DFT results

Q: What does DD-PBE0 on HSE06 geometries give for a complex of a fluorine substitutional on oxygen and a zirconium substitutional on yttrium (F_O–Zr_Y) in cubic Y2O3 (charge +1, spin 1/2, on the Y site with 6 O at a mean 2.28 Å, about C1 symmetry, nucleus: Y with 6 O at 2.25 to 2.34 Å, 3.48 Å from the atom with the most spin) (remark: hardly checked against measurements for such a metal; the isotropic part lacks core polarization)?
A: The ⁸⁹Y isotropic hyperfine coupling constant is -7.29 MHz and the anisotropic ⁸⁹Y hyperfine parameter b (A∥ = a + 2b) is -0.32 MHz.